Simulation summary

r2SCAN predicts that a Ga atom (neighbours O at 1.81, 1.84 and 1.92 Å; H at 1.64 Å; nearest metal Zn at 3.05 Å; 1.64 Å from the defect) at an O vacancy holding two H (charge 0; as two H on metals; the missing O was bonded to 1 In, 1 Ga and 2 Zn; nearest metals Ga at 1.9 Å, Zn at 2.2 Å, In at 2.4 Å, Zn at 2.5 Å and Ga at 3.5 Å) in amorphous InGaZnO4 generated with a cooling rate of 3 K/ps (remark: not checked against measurements; a learned potential made the glass; with the core hole its sign may differ) has a Ga 1s XPS binding energy shift (initial-state approximation) referenced to the mean of all Ga sites in the defect-free film of 0.15 eV and an initial-state Ga 1s core-level shift (CLS) from the same atom's binding energy in the pristine structure of 0.27 eV.